DFT results

[RPBE//rev-vdW-DF2] the reaction SiH2Cl2* → SiHCl2* + H* on Co/Si-terminated CoSi(100) precovered with 4.3 PF3 per nm², 1.17 nm² cell (remark: the reactant is unbound in this method, so this means little): activation energy (Ea) relative to the adsorbed reactant state = 0.30 eV
[rev-vdW-DF2] RuCl2(CO)3* → RuCl(CO)3* + Cl* on Ru(0001) precovered with 13.8 Al/nm², 1.02 nm² cell (remark: this method missed its lab check on clean surfaces' barriers; an adsorbed state may be short-lived; it may split as it lands): activation energy (Ea) relative to the adsorbed reactant state = 0.10 eV
[r2SCAN+rVV10//rev-vdW-DF2] (CH3)2NNH2* → N(CH3)2* + NH2* on iridium(111) with a preadsorbed acac layer of 3.1 acac per nm², 1.61 nm² cell, acac: acetylacetonate (remark: the same calculation in rev-vdW-DF2 missed its lab check on clean surfaces' barriers; the layer has a lower arrangement that the search missed; the layer rearranges into a higher form than its reference, and a lower one may exist; the search may have missed a lower arrangement of the layer): activation energy (Ea) relative to the adsorbed reactant state = 0.01 eV
[rev-vdW-DF2] the reaction Co(iPr-amd)2* → Co(iPr-amd)* + iPr-amd* on Si-terminated CoSi2(111) precovered with 0.7 iPr-amd per nm², 1.49 nm² cell, iPr-amd: N,N'-diisopropylacetamidinate (remark: this method missed its lab check on clean surfaces' barriers; a lower path may have been missed; only an estimate, as no saddle converged): activation energy (Ea) relative to the adsorbed reactant state = 1.81 eV, apparent activation energy relative to the gas-phase reactant = 0.28 eV
[optB88-vdW//rev-vdW-DF2] the reaction MoH2(Cp)* → MoH(Cp)* + H* on Mo/Si-terminated tetragonal MoSi2(110) (remark: the same calculation in rev-vdW-DF2 missed its lab check): activation energy (Ea) relative to the adsorbed reactant state = 0.38 eV
[rev-vdW-DF2] the reaction AlH3(N(CH3)3)* → AlH2(N(CH3)3)* + H* on Al-terminated θ-CuAl2(001) precovered with 0.5 iPr-amd per nm², 1.83 nm² cell, iPr-amd: N,N'-diisopropylacetamidinate (remark: this method missed its lab check on clean surfaces' barriers): activation energy (Ea) relative to the adsorbed reactant state = 0.64 eV, apparent activation energy relative to the gas-phase reactant = -1.01 eV
[rev-vdW-DF2] surface reaction Al(C2H5)(acac)(ads) → Al(C2H5)(ads) + acac(ads) on Al/Ru-terminated RuAl(110), acac: acetylacetonate (remark: this method missed its lab check; DFT didn't follow the whole path): activation energy (Ea) relative to the adsorbed reactant state = 0.87 eV
[optB88-vdW//rev-vdW-DF2] the reaction (CH3)3CNH2* → CH3C(CH2)(CH3)NH2* + H* on Rh(111) precovered with 6.0 Cl per nm², 1.01 nm² cell (remark: the same calculation in rev-vdW-DF2 missed its lab check on clean surfaces' barriers; the barrier may be too high, as the path starts above the reactants' lowest state): activation energy (Ea) relative to the adsorbed reactant state = 0.88 eV, ΔETS relative to the clean surface (gas-phase reference for both) = 0.24 eV